Simulation summary

| compound | system | theory | shortest carbon–zirconium distance, from the molecule to the surface [Å] | shortest nitrogen–zirconium distance, from the molecule to the surface [Å] | shortest zirconium–oxygen distance, from the molecule to the surface [Å] | precursor Zr height relative to the top of the undisturbed layer (highest heavy atom) [Å] | Q_Bader(adsorbate) [e] |
|---|---|---|---|---|---|---|---|
| hydroxylated monoclinic ZrO2(-111) facet bearing 4.5 bridging OH groups per square nanometer | tetrakis(dimethylamido)zirconium adsorbed on a full inhibitor layer of (dimethylamino)trimethylsilane (bound by SiMe3(NMe2) + H* → SiC3H9* + C2H7N; 3.0 per nm²), less one molecule per cell,, 1.33 nm² cell | r2SCAN+rVV10 | 2.80 | 2.34 | 2.21 | -0.6 | 0.09 |